Simulation summary

- In2PSb (space group #8): r2SCAN+rVV10 elastic stiffness constant C46 7.1 GPa
- CN2O2Sc6 (space group #12): DFT-r2SCAN elastic stiffness constant C11 328 GPa, elastic stiffness constant C12 86.4 GPa, elastic stiffness constant C13 72.2 GPa, elastic stiffness constant C22 337 GPa, elastic stiffness constant C23 78.4 GPa, elastic stiffness constant C33 313 GPa
- LiN3O4·2H2O (space group #15): r2SCAN+rVV10 elastic stiffness constant C44 8.1 GPa, elastic stiffness constant C55 9.1 GPa, elastic stiffness constant C66 7.9 GPa, elastic stiffness constant C15 4.2 GPa, elastic stiffness constant C25 -0.1 GPa, elastic stiffness constant C35 -2.9 GPa
- C3Cr2Nb2 (space group #12): DFT-r2SCAN elastic stiffness constant C11 436 GPa, elastic stiffness constant C12 161 GPa, elastic stiffness constant C13 128 GPa, elastic stiffness constant C22 457 GPa, elastic stiffness constant C23 91.8 GPa, elastic stiffness constant C33 413 GPa
- AuPd (space group #51): DFT-r2SCAN elastic stiffness constant C44 56.6 GPa, elastic stiffness constant C55 21.8 GPa, elastic stiffness constant C66 39.4 GPa
- C7H14NNaO9P2 (space group #2): r2SCAN+rVV10 elastic stiffness constant C45 1.2 GPa, elastic stiffness constant C46 2.0 GPa, elastic stiffness constant C56 2.9 GPa
- As2Ca2Fe2N (space group #12): DFT-r2SCAN elastic stiffness constant C46 0.3 GPa
- Cu2Y3 (space group #65): DFT-r2SCAN elastic stiffness constant C44 10.9 GPa, elastic stiffness constant C55 29.4 GPa, elastic stiffness constant C66 32.5 GPa